{"compound": "InGa4YN6", "space_group": "P3m1", "system": "C substituting for N (site 3 of 6), 1 in 18", "method": "DFT (PBEsol)", "unit cell dimension a [angstrom]": 3.324, "length of lattice vector c [angstrom]": 16.42, "average distance from the impurity site to the 4 nearest atoms [angstrom]": 2.049, "ΔV_atom/V_atom [%]": 0.380}
{"compound": "Mg₆SiGe₂ (001) surface", "space_group": "Immm", "system": "20.2 Å film", "method": "HSE06@PBE", "remark": "doubtful: the step to a band edge, which was taken from another method's bands, may not hold here", "computed bandgap [eV]": 0.70}
{"compound": "r-BN", "space_group": "R3m", "system": "free-standing 2D crystal, 3 layers", "method": "DFT (PBE)", "remark": "doubtful", "E_vac − E_VBM [eV]": 5.60}
{"compound": "CdI2-type HfSe₂", "system": "free-standing 2D crystal, 4 layers", "method": "r²SCAN+D3(BJ)", "electron affinity χ [eV]": 5.01}
{"compound": "MnP-type PdGe (010) surface", "space_group": "Pnma", "system": "8.9 Å film", "method": "DFT (PBEsol)", "mean density of states in a window of roughly ±0.4 eV centred on EF [states/eV per atom]": 0.435}
{"compound": "NiCuAl", "space_group": "P3m1", "method": "DFT (PBEsol)", "unit cell dimension a [angstrom]": 2.664, "length of lattice vector c [angstrom]": 11.68, "crystal density [g/cc]": 6.904, "mean nearest-neighbor separation [angstrom]": 2.458, "shortest interatomic distance [angstrom]": 2.422}
{"compound": "InAl₂Sb₃ (112̄0) surface", "space_group": "P3m1", "system": "6.7 Å film", "method": "DFT (PBEsol)", "E_vac − E_VBM [eV]": 4.84}
{"compound": "CuInO₂ (112̄0) surface", "space_group": "P3m1", "system": "3.4 Å film", "method": "revPBE", "E_vac − E_VBM [eV]": 4.91}